Computed values

orthorhombic ordered InSe0.125S0.5Te0.375 [Cmm2], under uniaxial strain of -1.5% in the [001] direction; PET-MAD-S 1.6 (machine-learned potential); volume 29 A^3/atom
monoclinic zirconium titanium tin sulfide Zr2TiSnS8 [C2/m]; DFT (LDA); volume 21 A^3/atom